DFT results

Formula & Space group & System & Method & Remark & Result \\
\hline
Bi3SbS2Se2Te2 & Cm, #8 & - & r²SCAN+D3(BJ) & doubtful: the gap is so narrow that the bands may be inverted & electron effective mass 0.18 m_0 \\
La2WN4 & Fddd, #70 & (001)-oriented surface, d_slab = 6.6 Å & DFT-HSE06 & - & calculated direct band gap 2.228 eV \\